First-principles data

Tl4Sb (space group No. 124) was studied in r²SCAN+rVV10, where its elastic shear modulus equals 6 GPa and its elastic modulus equals 18 GPa.